Computed values

## Rb4 S1 Se4 Te1 (Cm, monoclinic), (100) plane strained biaxially by +1.6%
hybrid DFT (HSE06) results
calculated lowest direct bandgap: 1.787 eV

## CuNiO2 (Pmmm), -1% uniaxial strain along [010]
DFT (r2SCAN) results
distance from Ni to its farthest first-shell neighbor: 1.877 angstrom
avg. transverse strain ε$_{T}$: 0.229 %